Computed values

According to ωB97M-V//r2SCAN+rVV10, the reaction Y(OCH3)2* + F* + Si(CH3)3(OCH3)(g) → Y(OCH3)3* + SiF(CH3)3(g) at a top Y atom (originally bonded to 8 F) on (010) YF3 (cell area 1.66 nm²) (remark: not checked against measurements; a state may be metastable) has a ligand uptake energy (negative = exothermic) of 0.36 eV.